Simulation summary

r2SCAN meta-GGA run on ordered Mg₀.₅Zn₀.₅Ag (110) surface in Fm3̄m, 6.8 Å film finished: surface energy = 0.95 J/m²
r2SCAN+D3(BJ) run on YK₂SbS₄ in P2/m, neutral vacancy on the K sublattice (site 1 of 2), 32-atom cell, from the pure elements finished: defect formation energy = 3.05 eV
PET-OMat-S (machine-learned potential) run on Cu₂MgGeTe₄ in I4̄2m, Pb dopant on a Cu site, 1 in 10 finished: substitution energy = 0.64 eV
vdW-DF-cx run on KLiCd3O4 in Cm (remark: doubtful: it includes the strain energy of another functional's geometry) finished: energy of formation = -1.39 eV per atom
GGA-PBEsol run on KGa3 in F222, Pb substituting for Ga (4-fold site), 1 in 18 finished: substitution energy = 1.08 eV
DFT-LDA run on Tl₂MgSiTe₄ in I4̄2m finished: calculated smallest direct gap = 0.563 eV
PBEsol+DMFT run on InNbS₂ (112̄0) surface in P6̄m2, 6.6 Å film finished: largest lasting moment of a d shell in the paramagnet = 0.079 μB, largest instantaneous moment of a d shell = 1.676 μB, mass enhancement of the quasiparticles = 1.064
r2SCAN meta-GGA run on InCdRbI₄Br₂ in C2 finished: shear modulus (Hill average) = 4.64 GPa, Young's modulus (Hill average) = 12.44 GPa, energy of mixing from RbCdInBr6 and RbCdInI6 in the P312 structure = -0.768 meV/atom, Poisson's ratio (Hill average) = 0.339, longitudinal speed of sound in a polycrystal = 2.119 km/s, transverse speed of sound in a polycrystal = 1.045 km/s
r2SCAN meta-GGA run on SnAg₂Pd₃ (010) surface in Cmmm, 18.4 Å film finished: mean distance to the nearest neighbour = 2.753 Å, distance between the film's outermost nuclei = 16.94 Å, shortest distance between two atoms = 2.654 Å
GGA-PBEsol run on Ge₄C in P1̄, In dopant on a Ge site (site 4 of 4), 1 in 24 finished: substitution energy = 0.93 eV
r2SCAN meta-GGA run on Au₂BaSiSe₄ (001) surface in I222, 12.4 Å film finished: surface energy = 0.29 J/m²
GGA-PBEsol run on MgZn2-type Cd₂Yb (101̄0) surface, 10.2 Å film finished: surface energy = 0.86 J/m²
HSE06 hybrid DFT run on Au₂Ta₃ in I4/mmm, neutral vacancy on the Au sublattice, 25-atom cell finished: density of states within about 0.4 eV of the Fermi level = 0.472 states/eV per atom
HSE06 hybrid DFT run on ZrVGe in I4/mmm, (001) surface, 14.4 Å film (remark: doubtful: it includes the strain energy of another functional's geometry) finished: surface energy = 1.81 J/m²
WC run on SnPbGe6Se6Te2 in Pm (remark: doubtful: it includes the strain energy of another functional's geometry) finished: energy of mixing from SnGe3Se3Te and PbGe3Se3Te in the R3m structure = 0.242 meV/atom
r2SCAN+rVV10 run on ScY₅N₆ in C2/m finished: volume = 14.0 Å³ per atom